{"compound": "AuGe2SbTe4", "space_group": "Cmmm, orthorhombic", "method": "r2SCAN+rVV10", "magnetic moment per atom [Bohr magnetons per atom]": 0.0}
{"compound": "Ta6BeSn2", "space_group": "P-62m, hexagonal", "method": "r2SCAN", "magnetic moment per atom [Bohr magnetons per atom]": 0.0}
{"compound": "CsHgSiTe3", "space_group": "C2/m, monoclinic", "method": "PBEsol", "magnetic moment per atom [Bohr magnetons per atom]": 0.0}
{"compound": "Ge2(SH)2S3", "space_group": "P-1, triclinic", "method": "r2SCAN+rVV10", "magnetic moment per atom [Bohr magnetons per atom]": 0.0}
{"compound": "cubic Laves phase LaPt2", "method": "r2SCAN+rVV10", "magnetic moment per atom [Bohr magnetons per atom]": 0.0}
{"compound": "cesium pyrosulfate", "space_group": "Cm, monoclinic", "method": "r2SCAN", "magnetic moment per atom [Bohr magnetons per atom]": 0.0}
{"compound": "BaZrTeO6", "space_group": "P312, trigonal", "method": "r2SCAN", "magnetic moment per atom [Bohr magnetons per atom]": 0.0}
{"compound": "Na4Ba2O", "space_group": "P-3m1, trigonal", "method": "r2SCAN+rVV10", "magnetic moment per atom [Bohr magnetons per atom]": 0.0}
{"compound": "RhPd3Be4", "space_group": "Im-3m, cubic", "method": "r2SCAN", "magnetic moment per atom [Bohr magnetons per atom]": 0.0}
{"compound": "LiTcGa2", "space_group": "I4/mmm, tetragonal", "method": "r2SCAN", "magnetic moment per atom [Bohr magnetons per atom]": 0.0}
{"compound": "SrTiCl6", "space_group": "P42/m, tetragonal", "method": "r2SCAN+rVV10", "magnetic moment per atom [Bohr magnetons per atom]": 0.0}
{"compound": "Ba5In3Ga2Bi", "space_group": "P-6m2", "method": "r2SCAN", "magnetic moment per atom [Bohr magnetons per atom]": 0.0}